DFT results

Task: estimate the RPBE result for grain boundary diffusion of Ag along the Σ5 (310)[001] symmetric tilt grain boundary in fcc Cu (remark: the same calculation in r2SCAN missed its lab check).
Answer: energy barrier for migration along [001] of the pair formed by Ag on a Cu site and a Cu vacancy 0.99 eV and energy barrier for migration along [1-30] of the pair formed by Ag on a Cu site and a Cu vacancy 1.09 eV